Computed values

formula & case & method & remark & result \\
\hline
the transition state of the gas-phase ligand exchange Pt(acac)2 + Zn(C2H5)2 → Pt(C2H5)(acac) + Zn(C2H5)(acac) & singlet path; acac: acetylacetonate & ωB97X-D3(BJ) & - & interatomic distance R(Zn-O) of the incipient bond 2.25 Å; Mayer's bond order for the nascent zinc-oxygen bond 0.13 \\
perovskite-type SrTiO$_3$ in which barium replaces 1 of the strontium atoms in 4 formula units & (001) film at +1% biaxial strain, space group Pmm2, pseudocubic axes a ≤ b & DFT-PBEsol & the same calculation in PBEsol on the r2SCAN+rVV10 structure missed its lab check; for one orientation of the dopants; its symmetry isn't settled & optical dielectric constant ε$_{opt}$ (E ∥ a) 5.87; ion-clamped dielectric constant along b 5.87; electronic (ion-clamped) permittivity along c 6.23 \\
a free-standing (111) film of 5 cation layers cut from polar orthorhombic (Pca21) ZrO2 & polar axis c, with 6 H2O taken up on each face per 46 Å² cell & LDA on r2SCAN+rVV10 geometries & the same calculation in r2SCAN+rVV10 missed its lab check; includes the effect of the field from its faces' net charge & total-energy change on adsorption per H$_2$O added to the pristine slab (negative if stabilizing) -1.336 eV \\
isolated neutral K–Hg atom pair & CM-frame energies, classical scattering off the repulsive wall of the lowest electronic state found & scalar-relativistic r2SCAN & not checked against measurements & transport cross-section σ$_{tr}$ at E = 100 eV 4.66 Å²; transport cross-section σ$_{tr}$ at E = 300 eV 2.84 Å²; transport cross-section σ$_{tr}$ at E = 1000 eV 1.55 Å²; transport cross-section σ$_{tr}$ at E = 3000 eV 0.804 Å² \\
heavily zirconium-doped β-Ga$_2$O$_3$ (C2/m) with dopants occupying 4.17% of the gallium sites (1.6×10²¹ atoms/cm³) & dopants: neutral and periodic, site neighbors: 6 O, lattice: undoped r2SCAN, site symmetry: m, SOC: off & HSE06 on r2SCAN geometries & this method missed its lab check & absorption-edge blueshift of the pristine host in the rigid-band approximation (RBA) at equivalent electron doping 1.395 eV; optical effective mass of the undoped host in the rigid-band approximation at the same electron concentration 0.466 mₑ; unscreened plasma energy of the undoped host in the rigid-band approximation at the same electron concentration 2.17 eV \\
a C dangling bond (backed by three C, a C on a Si site of the top layer) near the interface of SiO2 on the polar faces of 4H-SiC (model 4) & 0.9 Å into the 4H-SiC from interface 1, the Si face, (0001), of 4H-SiC against SiO2, total charge +1, reaction: C-H + H in a bond of the channel → bare C + H2 & r2SCAN + harmonic transition-state theory & one path at one site in one model; the bonds that change differ from those named; only H's modes are counted; no tunnelling; the same calculation in HSE06 missed its lab check & KIE (k$_H$/k$_D$) of the reverse reaction at 125 °C 1.3; KIE (k$_H$/k$_D$) of the reverse reaction at 400 °C 1.6 \\
180° polarization domain wall on the (100) plane of orthorhombic HfO$_2$ (space group No. 29, Pca2_1) & wall preserving the tetragonal pattern and polar-layer alignment, Δa/a = 0% and Δb/b = +1.5% at right angles to the polar axis & HSE06 on r2SCAN+rVV10 geometries & not checked against measurements & calculated bandgap (of a single domain, on the supercell's k-mesh) 6.1 eV; calculated bandgap (with the walls, on the supercell's k-mesh) 5.9 eV; VBM shift relative to a single domain 0.05 eV; E$_c$ − E$_c$(single domain) -0.10 eV \\
dissociative (e,2e) reaction of gas-phase SiH$_2$(C$_2$H$_4$) leading to atomic H and rearranged SiH(C$_2$H$_4$)⁺ & - & PBE0-D3(BJ)//ωB97X-D3(BJ) & not checked against measurements & thermodynamic threshold energy at 0 K 10.60 eV \\
5-layer stack of WSe2 in AbA CaC AbA BaB AcA stacking & site order: bottom to top, uppercase = anion & HSE06 on r2SCAN+rVV10 geometries & not checked against measurements & conduction band edge E$_c$ at 0.53 of the Γ–K distance from the zone center, relative to the vacuum level on the upper side -3.663 eV; projected weight of the lowest-energy conduction band state on layer 1 from the bottom 9 %; projected weight of the lowest-energy conduction band state on layer 2 from the bottom 29 %; projected weight of the lowest-energy conduction band state on layer 3 from the bottom 33 %; projected weight of the lowest-energy conduction band state on layer 4 from the bottom 23 %; projected weight of the lowest-energy conduction band state on layer 5 from the bottom 6 % \\
SiOCH, modeled as methylated amorphous SiO$_2$ with 2.8 Si-CH$_3$ and 1.4 OH per nm² & inhibitor layer of (dimethylamino)dimethyl(3,3,3-trifluoropropyl)silane (bound by SiMe2(C2H4CF3)(NMe2) + H* → SiC5H10F3* + C2H7N), simulation cell cross-section 1.45 nm² & rev-vdW-DF2//r2SCAN+rVV10 & r2SCAN+rVV10 missed its lab check on layers' densities and losses; another form might fill its gaps; one patch of a glass that a learned potential made; the slab may have a lower form & ΔE per molecule added, θ = 0 → 0.7 nm⁻² -1.11 eV; ΔE per molecule added, θ = 0.7 → 1.4 nm⁻² 0.30 eV \\
an O vacancy in amorphous InGaZnO4 & 168-atom sample no. 4 & DFT (r2SCAN) & a learned potential made the glass; not checked against measurements & percolation threshold energy for long-range hopping above the most stable site, charge state +2 1.48 eV \\
the aqueous cleavage of the Ge-Si bond of GeH(OH)2-SiH3 (a cluster model of SiGe) by OH⁻ & 3 further explicit waters, etchant at 1 mol/L, associative path & r2SCAN-D4/SMD//B3LYP-D4 & this method missed its lab check & Gibbs free energy of the reactant complex relative to the separated reactants at 25 °C 6.2 kJ/mol; ΔG at 25 °C from the separated reactants to the first transition state (Ge–O bond formation with hydrogen transfer) 21.3 kJ/mol; free-energy difference at 25 °C (first intermediate, an adduct, minus separated reactants) 18.8 kJ/mol; free energy of the second transition state (Ge–Si bond breaking) relative to the isolated reactants at 25 °C 78.9 kJ/mol; ΔG of the second intermediate vs. separated reactants (bond broken, new group bound to the center, 25 °C) 64.8 kJ/mol; ΔG(separated reactants → H-transfer TS3) at 25 °C 63.9 kJ/mol \\